DFT results

| compound | space group | theory | result |
|---|---|---|---|
| YbPdAl | Pnma | r2SCAN | partial DOS of Yb 5d states at E<sub>F</sub> per eV and Yb atom 0.46; partial DOS of Yb 4f states at E<sub>F</sub> per eV and Yb atom 1.37; partial DOS of Pd 4d states at E<sub>F</sub> per eV and Pd atom 0.18; partial DOS of Al 3p states at E<sub>F</sub> per eV and Al atom 0.55 |
| LaAcCuSe4 | P21/m | r2SCAN+rVV10 | partial DOS of La 5d states at E<sub>F</sub> per eV and La atom 0.013; partial DOS of La 4f states at E<sub>F</sub> per eV and La atom 0.015; partial DOS of Cu 3d states at E<sub>F</sub> per eV and Cu atom 0.069; partial DOS of Ac 6d states at E<sub>F</sub> per eV and Ac atom 0.012; partial DOS of Ac 5f states at E<sub>F</sub> per eV and Ac atom 0.011; partial DOS of Se 4p states at E<sub>F</sub> per eV and Se atom 0.098 |
| orthorhombic K<sub>2</sub>BeVSe<sub>4</sub> | Fddd, #70 | r2SCAN+rVV10 | partial DOS of V 3d states at E<sub>F</sub> per eV and V atom 1.55; partial DOS of Se 4p states at E<sub>F</sub> per eV and Se atom 0.21 |
| BaRhPdSn2 | P4/nmm | r2SCAN | partial DOS of Ba 5d states at E<sub>F</sub> per eV and Ba atom 0.43; partial DOS of Rh 4d states at E<sub>F</sub> per eV and Rh atom 0.41; partial DOS of Pd 4d states at E<sub>F</sub> per eV and Pd atom 0.22; partial DOS of Sn 5s states at E<sub>F</sub> per eV and Sn atom 0.046; partial DOS of Sn 5p states at E<sub>F</sub> per eV and Sn atom 0.46 |
| monoclinic Dy<sub>5</sub>S<sub>7</sub> | C2/m, #12 | r2SCAN | partial DOS of Dy 5d states at E<sub>F</sub> per eV and Dy atom 0.22; partial DOS of S 3p states at E<sub>F</sub> per eV and S atom 0.020 |
| Ti3Nb | Pmmn | r2SCAN | partial DOS of Ti 3d states at E<sub>F</sub> per eV and Ti atom 1.09; partial DOS of Nb 4d states at E<sub>F</sub> per eV and Nb atom 0.83 |
| tetragonal BaPdAgSb<sub>2</sub> | I-4m2, #119 | r2SCAN+rVV10 | partial DOS of Ba 5d states at E<sub>F</sub> per eV and Ba atom 0.22; partial DOS of Pd 4d states at E<sub>F</sub> per eV and Pd atom 0.26; partial DOS of Ag 4d states at E<sub>F</sub> per eV and Ag atom 0.058; partial DOS of Sb 5s states at E<sub>F</sub> per eV and Sb atom 0.023; partial DOS of Sb 5p states at E<sub>F</sub> per eV and Sb atom 0.35 |
| triclinic Ti<sub>4</sub>Ta<sub>2</sub>Mo | P-1, #2 | r2SCAN | partial DOS of Ti 3d states at E<sub>F</sub> per eV and Ti atom 1.31; partial DOS of Ta 5d states at E<sub>F</sub> per eV and Ta atom 0.87; partial DOS of Mo 4d states at E<sub>F</sub> per eV and Mo atom 0.50 |
| Sr2Pt4CuSn3 | P-4m2 | r2SCAN | partial DOS of Sr 4d states at E<sub>F</sub> per eV and Sr atom 0.39; partial DOS of Pt 5d states at E<sub>F</sub> per eV and Pt atom 0.32; partial DOS of Cu 3d states at E<sub>F</sub> per eV and Cu atom 0.14; partial DOS of Sn 5s states at E<sub>F</sub> per eV and Sn atom 0.057; partial DOS of Sn 5p states at E<sub>F</sub> per eV and Sn atom 0.55 |
| tetragonal V<sub>4</sub>CoRh<sub>4</sub> | I4/mmm, #139 | r2SCAN | partial DOS of V 3d states at E<sub>F</sub> per eV and V atom 1.19; partial DOS of Co 3d states at E<sub>F</sub> per eV and Co atom 0.61; partial DOS of Rh 4d states at E<sub>F</sub> per eV and Rh atom 0.53 |
| Sr2AuGa | P21/m | r2SCAN | partial DOS of Sr 4d states at E<sub>F</sub> per eV and Sr atom 0.50; partial DOS of Au 5d states at E<sub>F</sub> per eV and Au atom 0.091; partial DOS of Ga 4s states at E<sub>F</sub> per eV and Ga atom 0.024; partial DOS of Ga 4p states at E<sub>F</sub> per eV and Ga atom 1.15 |
| orthorhombic Cr<sub>2</sub>ZrSbO<sub>8</sub> | Cmmm, #65 | r2SCAN+U | partial DOS of Cr 3d states at E<sub>F</sub> per eV and Cr atom 0.81; partial DOS of Zr 4d states at E<sub>F</sub> per eV and Zr atom 0.066; partial DOS of Sb 5s states at E<sub>F</sub> per eV and Sb atom 0.004; partial DOS of Sb 5p states at E<sub>F</sub> per eV and Sb atom 0.015; partial DOS of O 2p states at E<sub>F</sub> per eV and O atom 0.21 |
| rhombohedral Ba<sub>6</sub>IrPt<sub>2</sub> | R-3, #148 | r2SCAN | partial DOS of Ba 5d states at E<sub>F</sub> per eV and Ba atom 0.67; partial DOS of Ir 5d states at E<sub>F</sub> per eV and Ir atom 0.22; partial DOS of Pt 5d states at E<sub>F</sub> per eV and Pt atom 0.054 |
| hexagonal ScPdAs | P6<sub>3</sub>mc, #186 | r2SCAN | partial DOS of Sc 3d states at E<sub>F</sub> per eV and Sc atom 0.052; partial DOS of Pd 4d states at E<sub>F</sub> per eV and Pd atom 0.010; partial DOS of As 4s states at E<sub>F</sub> per eV and As atom 0.001; partial DOS of As 4p states at E<sub>F</sub> per eV and As atom 0.018 |
| tetragonal Sr<sub>2</sub>CoAsN | P4/mmm, #123 | r2SCAN | partial DOS of Sr 4d states at E<sub>F</sub> per eV and Sr atom 0.065; partial DOS of Co 3d states at E<sub>F</sub> per eV and Co atom 2.32; partial DOS of As 4s states at E<sub>F</sub> per eV and As atom 0.015; partial DOS of As 4p states at E<sub>F</sub> per eV and As atom 0.56; partial DOS of N 2p states at E<sub>F</sub> per eV and N atom 0.038 |
| hexagonal Ni<sub>6</sub>Sn<sub>2</sub>P | P-62m, #189 | r2SCAN | partial DOS of Ni 3d states at E<sub>F</sub> per eV and Ni atom 0.23; partial DOS of Sn 5s states at E<sub>F</sub> per eV and Sn atom 0.040; partial DOS of Sn 5p states at E<sub>F</sub> per eV and Sn atom 0.17; partial DOS of P 3p states at E<sub>F</sub> per eV and P atom 0.16 |
| monoclinic YAu<sub>6</sub>In | C2/m, #12 | r2SCAN | partial DOS of Y 4d states at E<sub>F</sub> per eV and Y atom 0.63; partial DOS of Au 5d states at E<sub>F</sub> per eV and Au atom 0.075; partial DOS of In 5s states at E<sub>F</sub> per eV and In atom 0.12; partial DOS of In 5p states at E<sub>F</sub> per eV and In atom 0.44 |
| monoclinic Y<sub>2</sub>PdPt | P2<sub>1</sub>/m, #11 | r2SCAN | partial DOS of Y 4d states at E<sub>F</sub> per eV and Y atom 0.78; partial DOS of Pd 4d states at E<sub>F</sub> per eV and Pd atom 0.10; partial DOS of Pt 5d states at E<sub>F</sub> per eV and Pt atom 0.10 |
| Sr2Rh3PtAs4 | P-4m2 | r2SCAN | partial DOS of Sr 4d states at E<sub>F</sub> per eV and Sr atom 0.34; partial DOS of Rh 4d states at E<sub>F</sub> per eV and Rh atom 0.76; partial DOS of Pt 5d states at E<sub>F</sub> per eV and Pt atom 0.59; partial DOS of As 4s states at E<sub>F</sub> per eV and As atom 0.052; partial DOS of As 4p states at E<sub>F</sub> per eV and As atom 0.40 |
| orthorhombic Ti<sub>8</sub>MnSi<sub>2</sub> | Immm, #71 | r2SCAN | partial DOS of Ti 3d states at E<sub>F</sub> per eV and Ti atom 0.77; partial DOS of Mn 3d states at E<sub>F</sub> per eV and Mn atom 0.43; partial DOS of Si 3p states at E<sub>F</sub> per eV and Si atom 0.11 |
| cubic NiGe<sub>2</sub> | Fm-3m, #225 | r2SCAN | partial DOS of Ni 3d states at E<sub>F</sub> per eV and Ni atom 0.39; partial DOS of Ge 4s states at E<sub>F</sub> per eV and Ge atom 0.094; partial DOS of Ge 4p states at E<sub>F</sub> per eV and Ge atom 0.19 |
| tetragonal YSc<sub>5</sub>Ag<sub>4</sub> | P4/mmm, #123 | r2SCAN | partial DOS of Y 4d states at E<sub>F</sub> per eV and Y atom 0.97; partial DOS of Sc 3d states at E<sub>F</sub> per eV and Sc atom 0.89; partial DOS of Ag 4d states at E<sub>F</sub> per eV and Ag atom 0.061 |
| tetragonal LaNiRhSnAs | P4/nmm, #129 | r2SCAN | partial DOS of As 4s states at E<sub>F</sub> per eV and As atom 0.026; partial DOS of As 4p states at E<sub>F</sub> per eV and As atom 0.37 |
| tetragonal La<sub>2</sub>Ni<sub>4</sub>ZnSn<sub>3</sub> | P-4m2, #115 | r2SCAN | partial DOS of La 5d states at E<sub>F</sub> per eV and La atom 0.82; partial DOS of La 4f states at E<sub>F</sub> per eV and La atom 0.082; partial DOS of Ni 3d states at E<sub>F</sub> per eV and Ni atom 0.66; partial DOS of Zn 3d states at E<sub>F</sub> per eV and Zn atom 0.011; partial DOS of Sn 5s states at E<sub>F</sub> per eV and Sn atom 0.035; partial DOS of Sn 5p states at E<sub>F</sub> per eV and Sn atom 0.49 |
| InTaSe2 | P-6m2 | r2SCAN | partial DOS of In 5s states at E<sub>F</sub> per eV and In atom 0.11; partial DOS of In 5p states at E<sub>F</sub> per eV and In atom 0.58; partial DOS of Ta 5d states at E<sub>F</sub> per eV and Ta atom 0.89; partial DOS of Se 4p states at E<sub>F</sub> per eV and Se atom 0.14 |
| orthorhombic Au<sub>3</sub>Zn<sub>2</sub>Al | Cmmm, #65 | r2SCAN | partial DOS of Au 5d states at E<sub>F</sub> per eV and Au atom 0.050; partial DOS of Zn 3d states at E<sub>F</sub> per eV and Zn atom 0.004; partial DOS of Al 3p states at E<sub>F</sub> per eV and Al atom 0.23 |
| tetragonal Ni<sub>2</sub>PdGa<sub>2</sub> | P4/mbm, #127 | r2SCAN | partial DOS of Ni 3d states at E<sub>F</sub> per eV and Ni atom 0.64; partial DOS of Pd 4d states at E<sub>F</sub> per eV and Pd atom 0.25; partial DOS of Ga 4s states at E<sub>F</sub> per eV and Ga atom 0.035; partial DOS of Ga 4p states at E<sub>F</sub> per eV and Ga atom 0.31 |
| tetragonal Ta<sub>2</sub>NbAu<sub>2</sub> | I4/mmm, #139 | r2SCAN | partial DOS of Ta 5d states at E<sub>F</sub> per eV and Ta atom 0.84; partial DOS of Nb 4d states at E<sub>F</sub> per eV and Nb atom 0.61; partial DOS of Au 5d states at E<sub>F</sub> per eV and Au atom 0.092 |
| orthorhombic SrNi<sub>4</sub>C<sub>2</sub> | Cmmm, #65 | r2SCAN | partial DOS of Sr 4d states at E<sub>F</sub> per eV and Sr atom 0.14; partial DOS of Ni 3d states at E<sub>F</sub> per eV and Ni atom 0.38; partial DOS of C 2p states at E<sub>F</sub> per eV and C atom 0.28 |
| rhombohedral Mn<sub>2</sub>PdN | R-3m, #166 | r2SCAN | partial DOS of Mn 3d states at E<sub>F</sub> per eV and Mn atom 0.24; partial DOS of Pd 4d states at E<sub>F</sub> per eV and Pd atom 0.22; partial DOS of N 2p states at E<sub>F</sub> per eV and N atom 0.17 |
| trigonal LaMgAg<sub>2</sub>In<sub>2</sub> | P-3m1, #164 | r2SCAN | partial DOS of La 5d states at E<sub>F</sub> per eV and La atom 1.36; partial DOS of La 4f states at E<sub>F</sub> per eV and La atom 0.10; partial DOS of Ag 4d states at E<sub>F</sub> per eV and Ag atom 0.072; partial DOS of In 5s states at E<sub>F</sub> per eV and In atom 0.029; partial DOS of In 5p states at E<sub>F</sub> per eV and In atom 0.77 |
| tetragonal Fe<sub>2</sub>AlSi | P4/mmm, #123 | r2SCAN | partial DOS of Fe 3d states at E<sub>F</sub> per eV and Fe atom 1.10; partial DOS of Al 3p states at E<sub>F</sub> per eV and Al atom 0.096; partial DOS of Si 3p states at E<sub>F</sub> per eV and Si atom 0.086 |